Calculated properties

crystal, symmetry, method, result
CsZrBS4, P21/m, DFT (r2SCAN), EFG tensor eigenvalue Vzz for Cs 7.83 ×10²¹ V/m²; (Vxx − Vyy)/Vzz at the Cs site 0.36; modulus of the cesium nuclear quadrupole coupling e²Qq/h 0.649 MHz; position of the highest-frequency peak in the cesium NQR spectrum 0.137 MHz; EFG tensor eigenvalue Vzz for Zr -9.22 ×10²¹ V/m²; (Vxx − Vyy)/Vzz at the Zr site 0.67
Nb3SeBr6Cl, P3m1, r2SCAN+rVV10, EFG tensor eigenvalue Vzz for Cl -5.74 ×10²¹ V/m²; (Vxx − Vyy)/Vzz at the Cl site 0.00; modulus of the chlorine nuclear quadrupole coupling e²Qq/h 11.3 MHz; position of the highest-frequency peak in the chlorine NQR spectrum 5.67 MHz
PuF3, P63/mmc, DFT (r2SCAN), K/μ 3.14; P-wave velocity VP 4.43 km/s; S-wave velocity VS 2.10 km/s; Debye velocity 2.36 km/s; ΘD 298 K; amorphous limit of the lattice thermal conductivity 0.87 W m⁻¹ K⁻¹
CaLaPdSi3, Fmmm, DFT (r2SCAN), avg. Im ε_inter for λ from 800 to 2500 nm 21